According to LDA, δ′-NbN (P63/mmc) (+1.6% uniaxial strain along [0001], other dimensions held) (remark: without LO-TO splitting) has a highest zone-center phonon frequency of 655 cm-1.
At the optB88-vdW level, Cd2Pd3 (I4/mmm) (remark: doubtful: it includes the strain energy of another functional's geometry) shows a formation energy of -0.33 eV/atom.
According to PET-OMAD-S (machine-learned potential), CsRbTe (F-43m) has a longitudinal speed of sound in a polycrystal of 2.220 km/s, a transverse speed of sound in a polycrystal of 1.131 km/s and an elastic Debye temperature of 100.2 K.
According to PBEsol, double perovskite YBa2SbO6 (Fm-3m) has a bulk modulus of 143 GPa.
At the MEAM (force field) level, Cu2Ni (P-3m1) (under uniaxial strain of +1.5% in the [11-20] direction) shows a volume of 11.5 Å³/atom.
According to r2SCAN+rVV10, ordered ZnSe0.75Te0.25 (Pmm2) (remark: without LO-TO splitting) has a highest zone-center phonon frequency of 240 cm-1.
At the r2SCAN level, BaCaNi (P21/m) shows a volume of 35.3 Å³/atom.
According to MACE-MPA-0 (machine-learned potential), Co2Pt8ZnCd (I4/mmm) has a formation energy of -0.17 eV/atom.